Computed values

Calculations on a cubic BN (100)/monoclinic HfSe<sub>3</sub> (001) junction with r2SCAN+rVV10 with HSE06 band edges yield a VBO (BN − HfSe<sub>3</sub>) of -0.87 eV and a CBO (BN − HfSe<sub>3</sub>) of 4.10 eV.
Calculations on hexagonal Pm (0001)/rhombohedral Sr<sub>3</sub>V<sub>2</sub>O<sub>8</sub> (0001) with r2SCAN+rVV10 with HSE06 band edges (remark: this method failed a lab check: a barrier's change between two metals on one substrate; 4f levels left out) yield an E<sub>c</sub> − E<sub>F</sub> at the interface of 0.55 eV and an E<sub>F</sub> − E<sub>v</sub> at the interface of 4.68 eV.
Calculations on Hf<sub>0.8</sub>Ba<sub>0.2</sub>O<sub>1.8</sub>/InP with DFT (r2SCAN) (remark: a learned potential made the glass; this method failed its lab check) yield a density of the dielectric of 7.847 g/cm^3 and an insulator's high-frequency relative permittivity ε<sub>∞</sub> of 3.742.
Calculations on the cubic ScPt<sub>3</sub> (111)/rhombohedral Sb (0001) interface with r2SCAN+rVV10 yield a work of separation of 1.80 J m⁻², a shortest interfacial contact distance of 2.53 Å and a contact potential difference (CPD) of 0.58 eV.
With DFT (r2SCAN), we obtain for a CoMg/ZrO<sub>2</sub> gate stack (remark: a learned potential made the glass) a Φ<sub>m</sub>,vac (separated metal slab) of 3.461 eV and a work of separation with slabs frozen at the interface geometry of 2.030 J m⁻².
Calculations on the P6_3/m silicon nitride (10-10)/I222 Ag2BaSnSe4(100) interface with r2SCAN+rVV10 yield a work of separation of 1.25 J m⁻², a shortest interfacial contact distance of 1.84 Å and an interface dipole of 1.69 eV.
Calculations on CaSnO<sub>3</sub> (calcium stannate) in #62 with DFT (r2SCAN) (remark: a coarse k-mesh leaves it low) yield a high-frequency dielectric constant of 3.9.
Calculations on C2/c Y2MoO6(100) on Pmc21 AlGaN2(100) [wurtzite (11-20)] with r2SCAN+rVV10 with HSE06 band edges yield a VBO (Y<sub>2</sub>MoO<sub>6</sub> − AlGaN<sub>2</sub>) of -0.54 eV and a CBO (Y<sub>2</sub>MoO<sub>6</sub> − AlGaN<sub>2</sub>) of -1.60 eV.
With DFT (r2SCAN), we obtain for a Ta<sub>2</sub>Ni/AlGaN<sub>2</sub> (0001) stack an interface energy E<sub>int</sub> of 1.06 J m⁻².
With r2SCAN with HSE06 band edges, we obtain for a PtZn/c-BN (001) stack (remark: this method failed its lab check) an E<sub>c</sub> − E<sub>F</sub> at the interface of 3.01 eV and an E<sub>F</sub> − E<sub>v</sub> at the interface of 2.77 eV.
Calculations on the Pt (001)/GeO<sub>2</sub> (0001) (quartz type) interface with r2SCAN+rVV10 yield an interfacial spacing d of 2.93 Å.
With HSE06 + SOC, we obtain for the junction between AlAs<sub>1−x</sub>P<sub>x</sub> (x = 0.8125) and Al<sub>0.5625</sub>Ga<sub>0.4375</sub>As<sub>0.125</sub>P<sub>0.875</sub>, coherently strained to (001)-oriented GaP a CBO (Al<sub>0.5625</sub>Ga<sub>0.4375</sub>As<sub>0.125</sub>P<sub>0.875</sub> − AlAs<sub>0.1875</sub>P<sub>0.8125</sub>) of 0.257 eV, a VBO (AlAs<sub>0.1875</sub>P<sub>0.8125</sub> − Al<sub>0.5625</sub>Ga<sub>0.4375</sub>As<sub>0.125</sub>P<sub>0.875</sub>) of -0.196 eV, a calculated energy gap of AlAs<sub>0.1875</sub>P<sub>0.8125</sub> of 2.029 eV and a calculated energy gap of Al<sub>0.5625</sub>Ga<sub>0.4375</sub>As<sub>0.125</sub>P<sub>0.875</sub> of 2.091 eV.
Calculations on P-3m1 BaMg2P2(0001) on R-3c LaAlO3(01-12) with r2SCAN+rVV10 yield a shortest interfacial contact distance of 1.90 Å.
With r2SCAN with HSE06 band edges, we obtain for a NbGe<sub>2</sub>/InAlAs<sub>2</sub> (110) stack (remark: this method failed a lab check: a barrier's change between two contacts on one III–V crystal; this method failed a lab check: a barrier's change between two nitrides or other such compounds on Si or Ge) an E<sub>c</sub> − E<sub>F</sub> at the interface of 0.48 eV and an E<sub>F</sub> − E<sub>v</sub> at the interface of 0.88 eV.
With r2SCAN+rVV10 with HSE06 band edges, we obtain for Fm-3m K2S(110) on Ima2 Ca2Al2O5(010) a VBO (K<sub>2</sub>S − Ca<sub>2</sub>Al<sub>2</sub>O<sub>5</sub>) of 0.85 eV and a CBO (K<sub>2</sub>S − Ca<sub>2</sub>Al<sub>2</sub>O<sub>5</sub>) of -1.09 eV.
Calculations on the monoclinic ScAl<sub>3</sub>N<sub>4</sub> (010)/1L-WS<sub>2</sub> interface with r2SCAN+rVV10 (remark: an idealized interface; this method failed its lab check) yield a frozen-ion inverse interfacial capacitance of 5.5 m²/F and an extra SiO₂-equivalent thickness with electronic screening only of 1.9 Å.